Simulation summary

With one-shot HSE06 on r2SCAN+rVV10 orbitals and geometries, we obtain for a freestanding (211)-oriented antipolar Pbca HfO2 thin film with a thickness of 5 cation layers (hkl in the 10.0 × 5.2 × 5.0 Å cell setting, 3 HF/89 Å² adsorbed on each face) (remark: not checked against measurements) a specific surface energy (mean of both faces, relative to the crystal and free HF at 0 K) of 0.2 J/m^2, a formation energy relative to monoclinic P21/c bulk and gas-phase HF at 0 K of 115.6 meV per cation, a bulk energy of the parent phase with respect to monoclinic P21/c bulk of 56.9 meV per cation and a mean HF uptake energy per molecule, relative to the adsorbate-free film (negative if downhill) of -1.914 eV. With one-shot HSE06 on r2SCAN+rVV10 orbitals and geometries, we obtain for a free-standing (100) film of 5 cation layers cut from non-polar orthorhombic (Pbcn) Hf0.5Zr0.5O2 (indexed on a 4.9 × 5.7 × 5.2 Å cell, Hf and Zr in alternate planes, bare) (remark: not checked against measurements; it may have no barrier to the lower form; only metastable) a specific surface energy (mean of both faces) of 1.9 J/m^2 and a ΔE_tot w.r.t. the bulk P21/c phase of 780.7 meV per cation.